{"formula": "the gas-phase reaction RhCl3 → RhCl2 + Cl", "xc": "a collision-limit estimate on ωB97M(2)//PBE0-D3(BJ)", "remark": "not checked against measurements; a ground state's spin is unsure", "log10 of an upper bound on the high-pressure rate constant in s⁻¹ (200 °C)": -7.2, "log10 of an upper bound on the high-pressure rate constant in s⁻¹ (300 °C)": -3.2, "log10 of an upper bound on the high-pressure rate constant in s⁻¹ (400 °C)": -0.3}
{"formula": "gas-phase reaction RhCp(CO)(NCMe) → RhCp(CO) + MeCN", "case": "NCMe: acetonitrile", "xc": "a collision-limit estimate on ωB97M(2)//PBE0-D3(BJ)", "remark": "not checked against measurements; a ground state's spin is unsure", "log10 of an upper bound on the high-pressure rate constant in s⁻¹ (200 °C)": 1.7, "log10 of an upper bound on the high-pressure rate constant in s⁻¹ (300 °C)": 4.5, "log10 of an upper bound on the high-pressure rate constant in s⁻¹ (400 °C)": 6.5}
{"formula": "gas-phase reaction Ag(hfac)(thf) → Ag(hfac) + THF", "case": "hfac: hexafluoroacetylacetonato, thf: tetrahydrofuran", "xc": "a collision-limit estimate on ωB97M-V//PBE0-D3(BJ)", "remark": "not checked against measurements", "log10 of an upper bound on the high-pressure rate constant in s⁻¹ (200 °C)": 10.1, "log10 of an upper bound on the high-pressure rate constant in s⁻¹ (300 °C)": 11.7, "log10 of an upper bound on the high-pressure rate constant in s⁻¹ (400 °C)": 12.7}
{"formula": "the gas-phase reaction InMeCl2 → InCl2 + Me", "xc": "a collision-limit estimate on ωB97M-V//PBE0-D3(BJ)", "remark": "not checked against measurements", "log10 of an upper bound on the high-pressure rate constant in s⁻¹ (200 °C)": -11.3, "log10 of an upper bound on the high-pressure rate constant in s⁻¹ (300 °C)": -6.1, "log10 of an upper bound on the high-pressure rate constant in s⁻¹ (400 °C)": -2.5}
{"formula": "the gas-phase reaction GaMe2(SiH3) → GaMe(SiH3) + Me", "xc": "a collision-limit estimate on CCSD(T)//PBE0-D3(BJ)", "remark": "not checked against measurements", "log10 of an upper bound on the high-pressure rate constant in s⁻¹ (200 °C)": -16.3, "log10 of an upper bound on the high-pressure rate constant in s⁻¹ (300 °C)": -10.4, "log10 of an upper bound on the high-pressure rate constant in s⁻¹ (400 °C)": -6.2}
{"formula": "the gas-phase reaction GaCl2(SH) → GaCl2 + SH", "xc": "a collision-limit estimate on ωB97M(2)//PBE0-D3(BJ)", "remark": "not checked against measurements", "log10 of an upper bound on the high-pressure rate constant in s⁻¹ (200 °C)": -19.8, "log10 of an upper bound on the high-pressure rate constant in s⁻¹ (300 °C)": -13.3, "log10 of an upper bound on the high-pressure rate constant in s⁻¹ (400 °C)": -8.7}
{"formula": "the gas-phase reaction AsMe2(NMe2) → AsMe2 + NMe2", "xc": "a collision-limit estimate on CCSD(T)//PBE0-D3(BJ)", "remark": "not checked against measurements", "log10 of an upper bound on the high-pressure rate constant in s⁻¹ (200 °C)": -7.3, "log10 of an upper bound on the high-pressure rate constant in s⁻¹ (300 °C)": -2.7, "log10 of an upper bound on the high-pressure rate constant in s⁻¹ (400 °C)": 0.5}
{"formula": "the gas-phase reaction [Ti(OEt)4]2 → 2 Ti(OEt)4", "xc": "a collision-limit estimate on ωB97M-V//PBE0-D3(BJ)", "remark": "not checked against measurements", "log10 of an upper bound on the high-pressure rate constant in s⁻¹ (200 °C)": 9.5, "log10 of an upper bound on the high-pressure rate constant in s⁻¹ (300 °C)": 11.6, "log10 of an upper bound on the high-pressure rate constant in s⁻¹ (400 °C)": 13.0}
{"formula": "gas-phase reaction [BH2(vinyl)]2 → 2 BH2(vinyl)", "xc": "a collision-limit estimate on ωB97M-V//PBE0-D3(BJ)", "remark": "not checked against measurements", "log10 of an upper bound on the high-pressure rate constant in s⁻¹ (200 °C)": 6.4, "log10 of an upper bound on the high-pressure rate constant in s⁻¹ (300 °C)": 8.7, "log10 of an upper bound on the high-pressure rate constant in s⁻¹ (400 °C)": 10.3}
{"formula": "the gas-phase reaction TiCp(OiPr)3 → TiCp(OiPr)2 + OiPr", "xc": "a collision-limit estimate on ωB97M-V//PBE0-D3(BJ)", "remark": "not checked against measurements", "log10 of an upper bound on the high-pressure rate constant in s⁻¹ (200 °C)": -17.8, "log10 of an upper bound on the high-pressure rate constant in s⁻¹ (300 °C)": -11.1, "log10 of an upper bound on the high-pressure rate constant in s⁻¹ (400 °C)": -6.5}
{"formula": "gas-phase reaction InF3(PH3) → InF3 + PH3", "xc": "a collision-limit estimate on r2SCAN-D4//PBE0-D3(BJ)", "remark": "not checked against measurements", "log10 of an upper bound on the high-pressure rate constant in s⁻¹ (200 °C)": 7.3, "log10 of an upper bound on the high-pressure rate constant in s⁻¹ (300 °C)": 8.9, "log10 of an upper bound on the high-pressure rate constant in s⁻¹ (400 °C)": 10.1}
{"formula": "gas-phase reaction [Ge(NH2)2]2 → 2 Ge(NH2)2", "xc": "a collision-limit estimate on ωB97M(2)//PBE0-D3(BJ)", "remark": "not checked against measurements; at the collision or kT/h limit", "log10 of an upper bound on the high-pressure rate constant in s⁻¹ (400 °C)": 13.1}